DFT results

According to r²SCAN, the In-Ni pair (In on Ag's site and Ni on Ag's site) in Ag in Fm-3m (108-site supercell, 2.76 Å apart, on lattice sites 2.90 Å apart, sharing 4 host neighbours) has a change in total relaxation volume on association of the two defects of 0.5 Å³, a maximum host-atom displacement of 0.06 Å, an In Bader charge of 0.47 e, a minimum In-Ag distance of 2.86 Å, a displacement of In from the ideal lattice site of 0.11 Å and a Ni Bader charge of 0.02 e.

According to r²SCAN, the C-Cl pair (interstitial C and Cl off-centre on a vacant Ru site) in Ru in P63/mmc (96-site supercell, 3.51 Å apart, sharing no host neighbours, C beside 6 Ru, Cl beside 3 Ru) has a change in total relaxation volume on association of the two defects of -0.2 Å³, a maximum host-atom displacement of 0.15 Å, a C Bader charge of -0.85 e, a minimum C-Ru distance of 1.98 Å, a Cl Bader charge of -0.47 e and a minimum Cl-Ru distance of 2.29 Å.

According to r²SCAN, interstitial O paired with Ti substituting for Rh in rhodium metal (Rh) in Fm$\bar{3}$m, No. 225 (supercell: 108 sites, separation: 1.87 Å, shared host neighbors: none, Rh neighbors of O: 3) has a change in total relaxation volume on association of the two defects of -1.0 Å³, a maximum host-atom displacement of 0.26 Å, a Ti Bader charge of 1.61 e, a minimum Ti-Rh distance of 2.51 Å, a displacement of Ti from the ideal lattice site of 0.26 Å and an O Bader charge of -0.96 e.

According to r²SCAN, interstitial C paired with V substituting for Cu in copper (Cu) in Fm$\bar{3}$m, No. 225 (108-site supercell, pair separation 1.83 Å, 4 common host neighbors, C coordinated by 5 Cu) has a change in total relaxation volume on association of the two defects of -1.1 Å³, a maximum host-atom displacement of 0.15 Å, a V Bader charge of 1.15 e, a minimum V-Cu distance of 2.51 Å, a displacement of V from the ideal lattice site of 0.10 Å and a C Bader charge of -1.10 e.

At the r²SCAN level, interstitial O paired with Si substituting for Mo in molybdenum (Mo) in Im$\bar{3}$m, No. 229 (108-site supercell, pair separation 3.30 Å, 2 common host neighbors, O coordinated by 4 Mo) shows a change in total relaxation volume on association of the two defects of 0.5 Å³, a maximum host-atom displacement of 0.34 Å, a Si Bader charge of -0.55 e, a minimum Si-Mo distance of 2.68 Å, a displacement of Si from the ideal lattice site of 0.08 Å and an O Bader charge of -1.25 e.

According to r²SCAN, the N_Ni–O_Ni defect pair, with both N and O off-center, in nickel monosilicide (NiSi) in Pnma, No. 62 (MnP structure, supercell of 96 lattice sites, interatomic distance 2.45 Å, site-to-site distance 2.65 Å, 1 shared host neighbour(s), N bonded to 4 Si and O to 3 Si) has a change in total relaxation volume on association of the two defects of -3.2 Å³, a maximum host-atom displacement of 1.14 Å, a N Bader charge of -2.38 e, a minimum N-Si distance of 1.83 Å, a displacement of N from the ideal lattice site of 1.00 Å and an O Bader charge of -1.70 e.

According to r²SCAN, Cl on one Ni site paired with O displaced from the center of a second, vacant Ni site in nickel monoaluminide (NiAl) in Pm$\bar{3}$m, No. 221 (isostructural with CsCl, 108 sites per supercell, pair at 5.19 Å with a nominal site separation of 4.05 Å, coordination shells sharing no host atoms, 4 aluminum and 1 nickel atoms around the oxygen) has a change in total relaxation volume on association of the two defects of 0.0 Å³, a maximum host-atom displacement of 0.29 Å, a Cl Bader charge of -1.19 e, a minimum Cl-Al distance of 2.41 Å, a displacement of Cl from the ideal lattice site of 0.26 Å and an O Bader charge of -1.71 e.